DFT results

r2SCAN meta-GGA gives CrTiS3 (space group R-3) a formation energy per atom of -1.3 eV atom⁻¹.
r2SCAN meta-GGA predicts that Mg2Ag2Sn (space group P4/mbm) has a formation energy per atom of -0.1 eV atom⁻¹.